{"formula": "triclinic Hg3V2O6", "sg": "P-1, no. 2", "xc": "DFT-r2SCAN", "G [GPa]": 22, "Young's modulus of elasticity [GPa]": 58}
{"formula": "Ba7Th(BO3)6", "sg": "R-3", "xc": "DFT-r2SCAN", "formation energy from the elements [eV/atom]": -3.1}